At the DD-PBE0 on HSE06 geometries level, sulfur substituting for nitrogen neighboring a nitrogen vacancy defect in boron nitride (space group No. 216) (spin-1/2 center with charge +1, near-Cs symmetry) (remark: a lower, rearranged state exists) shows a spin population summed over all B atoms of 0.82 electrons, a spin population summed over all N atoms of 0.17 electrons and a spin population summed over all S atoms of 0.02 electrons.
According to binary-encounter-Bethe (BEB) theory on G0W0 levels//ωB97X-D3(BJ), gaseous Fe(CO)4(PH3) (name: tetracarbonyl(phosphine)iron) (remark: not checked against measurements) has a rate coefficient for ionization by electron impact (Maxwell–Boltzmann distribution, k_BT_e = 2 eV) of 6.1e-16 m³/s, a rate coefficient for ionization by electron impact (Maxwell–Boltzmann distribution, k_BT_e = 3 eV) of 3.9e-15 m³/s, a rate coefficient for ionization by electron impact (Maxwell–Boltzmann distribution, k_BT_e = 5 eV) of 2.3e-14 m³/s and a rate coefficient for ionization by electron impact (Maxwell–Boltzmann distribution, k_BT_e = 10 eV) of 1.2e-13 m³/s.
At the r2SCAN+rVV10 level, the band of the Si-O stretch of OH bonded to Si (mixed with the motion of the slab's own bonds; bend of OH bonded to Si; the higher in wavenumber of 2 such; 3 modes per cell) at the reacting site after the step La-O-H* + HfCl4 → La-O-HfCl3* + HCl (earlier: LaCp3 binds at O-H and loses Cp as CpH, then H2O replaces the grafted group's Cp with OH, releasing CpH (twice)) on α-cristobalite SiO2(101) with 4.9 single silanols per nm² (1.6 nm² cell) (remark: the product may have lower forms) shows a mean internuclear distance r of the bonds taking part in the stretch of 1.622 Å, a bond-projected interatomic force constant in Cartesian coordinates of 27.8 eV/Å² and a relative weight of the specified vibration in the band of 58 %.
According to r²SCAN, P occupying Si sites at the (211) twin boundary of C11b MoSi2 (Si substitutional site, 3.4 Å off the boundary plane, 1 solute/0.85 nm²) (remark: not checked against measurements) has an impurity segregation energy with respect to a substitutional lattice site in bulk MoSi2 (negative if bound) of -0.02 eV.
At the r2SCAN-D4//ωB97X-D3(BJ) level, the gas-phase dissociative electron attachment e⁻ + SbMe2(tBu) → SbMe2⁻ + tBu (remark: not checked against measurements) shows a thermodynamic threshold (T = 0 K) of 1.09 eV.
At the r²SCAN level, an In atom (bonded to 5 O at 2.04 to 2.20 Å) in amorphous In2O3 (sample 7, generated by quenching, no defect introduced) (remark: such values missed their lab check, which had only other elements; a learned potential made the glass) shows a ¹¹⁵In nuclear quadrupole coupling constant (C_Q) of 109 MHz and a quadrupolar asymmetry of 0.78.
At the r2SCAN+rVV10 level, the reaction O(surface) + 2 HBr(g) → 2 Br(surface) + H2O(g) on initially clean α-Al2O3(1-102) after 1:2 replacement of oxygen by bromine (1.6 O nm⁻² replaced) (1.22 nm² surface cell) (remark: not checked against measurements; a rebuilt layer, which a real surface needn't reach) shows a mean ΔE_rxn from zero up to this coverage of -1.30 eV and a mean ΔE_rxn from 0.8 nm⁻² up to this coverage of -1.45 eV.
According to optB88-vdW//rev-vdW-DF2, Co(acac)3 adsorbed on Co/Si-terminated CoSi(100) precovered with 1.9 N(CH3)2 per nm² (1.56 nm² cell, acac: acetylacetonate) (remark: the same calculation in rev-vdW-DF2 missed its lab check on clean surfaces) has an E_ads (negative if bound) of -1.36 eV and a shift in adsorption energy vs. the clean surface (positive if weaker) of 0.96 eV.
According to PBEsol on r2SCAN+rVV10 geometries, the 6-cation-layer rutile (P42/mnm) TiO2(110) slab in vacuum (2×1 cell, bare, 1 Ce_Ti per 38 Å² cell, dopants in the outermost cation layer) (remark: the same calculation in r2SCAN+rVV10 missed its lab check) has a segregation energy of Ce from the film's middle, negative if favorable of -0.644 eV per Ce.
At the rev-vdW-DF2 level, the band of the O-H stretch of OH bonded to two Zr (one mode per cell) at the reacting site after the step O-H* + HfCl4 → O-HfCl3* + HCl on (-111) facet of monoclinic ZrO2 hydroxylated to 4.5 bridging OH sites per nm² (cell area 1.3 nm²) (remark: such values missed their lab check in r2SCAN+rVV10; the product may have lower forms) shows a band position (harmonic approximation) of 3585 cm^-1.
According to r2SCAN+rVV10, one N2 molecule in SiOₓ glass (x = 1.75, simulated as Si40O70) (at one cell's bottleneck, in a ring of 7 Si and 6 O atoms, centred 2.38 Å from the nearest atom of the undisturbed glass, closest contact N to O 2.63 Å, at the transition state) (remark: the glass is a bond-switching model) has a harmonic wavenumber ν̃ of the highest-frequency guest mode in a rigid glass matrix of 2490 cm^-1, a 2nd largest harmonic wavenumber of the guest species with the host immobilized of 250 cm^-1, a 3rd highest harmonic eigenfrequency of the guest with the glass immobilised of 240 cm^-1, a harmonic wavenumber ν̃ of the 4th highest guest mode in a rigid glass matrix of 180 cm^-1 and a harmonic wavenumber ν̃ of the 5th highest guest mode in a rigid glass matrix of 140 cm^-1.
According to rev-vdW-DF2, monolayer SnS2 on a polar monolayer of CuBiP2S6 (√3×√3 on 1×1 cells, rotated by 30°, the polar layer strained to fit, the polar layer's dipole towards SnS2, which lies on its side with the Cu) (remark: not checked against measurements) has a CBO (SnS2 CBM minus polar-layer CBM) of -1.322 eV and a lowest conduction-band energy of SnS2 referred to the vacuum on the polar-layer side of the heterostructure of -5.662 eV.
According to optB88-vdW//rev-vdW-DF2, Hf(CH3)2(NH3)Cp2 adsorbed on Hf/N-terminated HfN(100) (remark: the same calculation in rev-vdW-DF2 missed its lab check; an adsorbate's ring lies on the surface, and has nearly left its metal) has a reaction energy to form it from solid hafnium and gaseous CH4, NH3 and H2 of 7.74 eV.
At the PBEsol on r2SCAN geometries level, Cr on Co's site in CoSi2 (space group Fm-3m) shows a local magnetic moment on Cr of 1.18 Bohr magnetons.
At the ωB97M-V/SMD//B3LYP-D4 level, the first intermediate in the aqueous cleavage of the Si-As bond of SiF3-AsH2 (a cluster model of arsenic-doped silicon) by HF (3 further explicit waters, etchant at 1 mol/L, associative path; at this point: adduct) shows a WBI of the Si–As bond to the leaving group of 0.91, a q_IAO(central Si) of 1.75 e and a q_IAO(leaving As) of -0.14 e.
At the PBEsol ΔSCF on r2SCAN+rVV10 geometries level, a C atom (bonded to O, and to 2 N of the surface) of intact adsorbed CO on bare β-Si3N4(10-10) (coverage 0.76 per nm²) (remark: its lab check passed, but had no case like this; a bond of the surface opens; less sure, as electrons probably drifted into a level that the hole pulls down) shows a C 1s core ionization energy (relative to the vacuum level of the surface with no adsorbate, calibrated using one experimental peak) of 293.56 eV.